First-principles data

Compound, Symmetry, System, Method, Remark, ¹⁴N A-tensor eigenvalue of smallest magnitude [MHz], ¹⁴N A-tensor eigenvalue of intermediate magnitude [MHz], A(¹⁴N) principal value (largest in magnitude) [MHz], Core-polarization contribution to the ¹⁴N isotropic hyperfine coupling constant [MHz]
wurtzite GaN, P63mc, "Cd on Ga's site next to Cd on Ga's site, charge +1, spin 3/2, about C1 symmetry, nucleus: N with 3 Ga at 1.94 to 1.96 Å and 1 Cd at 2.23 Å, 3.6 Å from the atom with the most spin", HSE06 hybrid DFT, -, -2.13, -2.46, 22.7, -8.66
h-boron nitride, -, "defect pair of a hydrogen interstitial and substitutional carbon on the boron site, at the measured lattice, charge +1, spin 1/2, about C3v symmetry, nucleus: N with 3 B at 1.43 to 1.46 Å, 3.23 Å from the atom with the most spin, mean of 3 alike", HSE06 hybrid DFT, this charge is never the stable one, -0.22, -0.47, 4.81, -1.80
wurtzite aluminum nitride, P63mc, "defect pair of substitutional hafnium on the aluminum site and substitutional beryllium on the aluminum site, charge -1, spin 1/2, about C1 symmetry, nucleus: N with 4 Al at 1.87 to 1.90 Å, 3.5 Å from the atom with the most spin", HSE06 hybrid DFT, -, 17.0, 17.0, 20.7, -0.80
orthorhombic disilicon dinitride oxide, Cmc21, "substitutional scandium on the silicon site, charge 0, spin 1/2, about C1 symmetry, nucleus: N with 2 Si at 1.75 Å and 1 Sc at 2.19 Å, with the most spin", HSE06 hybrid DFT, -, -13.0, -13.4, 99.3, -37.1
β-silicon nitride, P63/m, "substitutional rhodium on the silicon site, charge -2, spin 3/2, about Cs symmetry, nucleus: N with 2 Si at 1.64 Å and 1 Rh at 2.04 Å, 2.04 Å from the atom with the most spin, mean of 2 alike", HSE06 hybrid DFT, -, 4.11, 4.82, 8.60, -1.70